Calculated properties

Ti5TaC6 (space group C2/m) | r2SCAN | shear modulus G: 210 GPa | tensile modulus: 502 GPa
CsYRu4Ge2As2 (space group P4/mmm), face: (0 0 1) | r2SCAN | surface energy of the most stable (001) termination: 0.12 J m-2 | Φ_(001) (most stable termination): 2.09 eV
CsBa6TiRu4O18 (space group P-3m1), face: (0 0 1) | r2SCAN+rVV10 | weighted surface energy of the Wulff shape: 0.64 J m-2 | proportion of the equilibrium particle surface occupied by the dominant facet type: 55 % | flatness of the Wulff construction: 2.53 | particle elongation (Gibbs–Wulff construction): 1 | sphericity Ψ of the equilibrium particle shape: 0.78 | E_form (5 nm NP): -2.245 eV per atom
AgCuSnTe3 (space group P2_1/m) | r2SCAN+rVV10 | incompressibility: 42 GPa